Formula	System	Theory	Mixing energy relative to isostructural Sn3Se4S2 and Sn3S2O4 sheets [meV/atom]
Sn3Se3S2O	isolated sheet	GGA-PBE	40.87